r2SCAN+rVV10 on rescaled r2SCAN geometries gives O at a vacancy trap on the Nb sublattice of trigonal diniobium nitride (P-31m, trigonal) (O next to 5 Nb and 2 N) (remark: not checked against measurements) a binding energy Eb between the vacancy and the O interstitial (zero-point vibrations omitted, positive if binding is favourable) of 1.17 eV and a zero-point-corrected vacancy binding energy E_bind of interstitial O (ZPE from r2SCAN, positive when binding is favorable) of 1.17 eV. r2SCAN+rVV10 on rescaled r2SCAN geometries predicts that O at a vacancy trap on the N sublattice of cubic zirconium mononitride (Fm-3m, cubic) (O next to 6 Zr) (remark: not checked against measurements) has a binding energy Eb between the vacancy and the O interstitial (zero-point vibrations omitted, positive if binding is favourable) of 4.09 eV and a zero-point-corrected vacancy binding energy E_bind of interstitial O (ZPE from r2SCAN, positive when binding is favorable) of 4.15 eV.